rev-vdW-DF2 predicts that Si-terminated NbSi2(10-12) with an adlayer of CN (1.53 nm² of surface per periodic cell) (remark: the surface itself rearranges; lies above a mixture of thinner and denser layers in rev-vdW-DF2) has a work function at a coverage of 11.1 per nm² of 7.28 eV and a mean Bader charge per adsorbate at 11.1 per nm² of -1.55 e. r²SCAN+rVV10 predicts that initially bare Ir(111), after adsorbing 11.8 H per nm² (0.76 nm² cell) (remark: this method missed its lab check on level shifts) has a Φ of 5.29 eV and a work function change relative to the unmodified surface of -0.36 eV. r²SCAN+rVV10 gives Cu on Re(0001) in pseudomorphic registry (1 ML film) a Φ of 4.60 eV, a nearest-neighbour distance between first-layer atoms and substrate Re atoms of 2.64 Å, a Bader charge q per atom, first atomic layer of -0.06 e, an absolute Hirshfeld spin moment per atom of the top layer of 0.00 μB and an Ed − EF of the surface layer of -2.53 eV. PBEsol on rescaled r²SCAN geometries gives a free-standing 1.49 nm thick (0001) film of Ru [P63/mmc] (7 atomic layers) (remark: this method missed its lab check on elements' work functions) a work function Φ of 5.14 eV.